Computed values

compound  system  functional  remark  net Bader charge per area of the lower Re [e/nm²]  net Bader charge per area of the upper Ir [e/nm²]
Re(0001) (A3)/Ir(111) (A1) heterojunction  bottom-to-top order, ≤0.7% strain, close-packed directions aligned  r²SCAN  an idealized interface  4.0  -4.0